First-principles data

Crystal; Theory; Remark; Ta-N distance in the transition state (breaking bond) [Å]; Net Bader charge on the adsorbate in the transition state [e]; Zero-point correction to the forward barrier [eV]
the reaction Ta(NH)Cl* → TaCl* + NH* on N-terminated ε-TaN(10-11); rev-vdW-DF2; the saddle has no imaginary mode on a rigid slab; 3.21; -0.34; -0.02